[MACE-MPA-0 (machine-learned potential)] ordered Ge0.5Si2.5C (space group P3m1): ΔEf = 0.29 eV/atom
[PBEsol] TaNbMo2C2 (space group P3m1): bulk modulus B0 = 268 GPa